Simulation summary

Mg-doped m-Hf₀.₅Zr₀.₅O₂ (P21/c), 3.12 cat% Mg, with 1.56% compensating O vacancies, coherent with the (001) plane of the polar phase at +2% biaxial strain, in its own most stable orientation, one SQS supercell (Zr₁₆Hf₁₅MgO₆₃) by PBEsol (remark: not checked against measurements) -> shortest cell edge in the pseudocubic setting 5.132 Å, intermediate pseudocubic lattice parameter 5.134 Å, longest pseudocubic lattice constant 5.339 Å
amorphous Ga-Zn oxide (Ga:Zn = 1:1), Ga atom (bonded to 4 O at 1.83 to 1.92 Å) (the lower in coupling of 2 such), defect-free, quenched sample 2 by r2SCAN (remark: such values missed their lab check; a learned potential made the glass) -> nuclear quadrupole coupling constant C_Q of ⁷¹Ga -7.3 MHz, asymmetry parameter η of the electric field gradient tensor 0.68